First-principles data

PBEsol on r²SCAN geometries run on extra Ga atom in PSG with P:Si = 1:8, charge state +2, EF at midgap, averaged over the lowest-energy site of each cell (remark: not checked against measurements; the glass is a bond-switching model) finished: solution energy with bulk gallium as the reference state = 3.15 eV, solution energy relative to a free gallium atom = 0.09 eV
PBEsol on r²SCAN geometries run on amorphous AlN with one added Mo atom, charge state +4, EF at midgap, averaged over the lowest-energy site of each cell (remark: not checked against measurements; a learned potential made the glass) finished: solution energy with bulk molybdenum as the reference state = 4.91 eV, solution energy relative to a free molybdenum atom = -2.20 eV
HSE06 on r²SCAN geometries run on interstitial Zn atom in organosilicate glass (SiCOH) with 25% CH2 bridges, charge state +1, EF at midgap, averaged over the lowest-energy site of each cell (remark: not checked against measurements; the glass is a bond-switching model) finished: solution energy relative to a free zinc atom = 1.32 eV
r²SCAN+rVV10 on rescaled r²SCAN geometries run on IrSi (space group Pnma), H trapped at a vacancy of Si, H next to 2 Ir, including the vacancy's formation, H taken from H2 gas, removed Si referred to the pure element (remark: not checked against measurements) finished: solution energy E_sol excluding zero-point energy = 3.02 eV, dissolution energy with r2SCAN zero-point correction = 3.08 eV
r²SCAN on r²SCAN+rVV10 geometries run on Si3N4 with an amorphous structure, one Ar atom, guest in the most stable position of one cell, its centre 2.55 Å from the nearest atom of the empty glass, nearest guest–host pair Ar–N at 2.68 Å (remark: not checked against measurements; a learned potential made the glass) finished: solution energy E_sol (gas-phase reference, negative = bound) = 1.45 eV
DD-PBE0 on r²SCAN geometries run on Ba dissolved interstitially in low-k organosilicate glass (SiCOH) with two CH3 groups for every three Si, charge state +1, EF at midgap, averaged over the lowest-energy site of each cell (remark: not checked against measurements; the glass is a bond-switching model) finished: solution energy relative to a free barium atom = -2.77 eV
DD-PBE0 on r²SCAN geometries run on an extra K atom in amorphous Zr2Al2O7, charge +1, Fermi level at mid-gap, mean over cells' lowest sites (remark: not checked against measurements; a learned potential made the glass) finished: solution energy relative to a free potassium atom = -1.66 eV
PBEsol on r²SCAN geometries run on amorphous Si3N4 with one added Pb atom, charge state 0, averaged over the lowest-energy site in each cell (remark: not checked against measurements; a learned potential made the glass; the guest binds to a flaw of the glass in some cells) finished: solution energy with bulk lead as the reference state = 1.41 eV, solution energy relative to a free lead atom = -1.94 eV